Simulation summary

Within r²SCAN, F substituting for O (site 5 of 8) in NbVMoO8 (Cm) (6.25% F) (remark: doubtful: the result may have an error that comes from the set-up or the analysis) is found to have an avg. dopant–NN distance (3 neighbors) of 2.256 Å.
Within r²SCAN, Sn substituting for As (site 1 of 2) in Rb3As5O9 (P31m) (1 in 10) is found to have an avg. dopant–NN distance (3 neighbors) of 2.079 Å and a ΔV_atom/V_atom of 4.328 %.